DFT results

Task: estimate the DFT (PBEsol) result for RuAuZn₂ (Fm3̄m).
Answer: volume 14 Å³/atom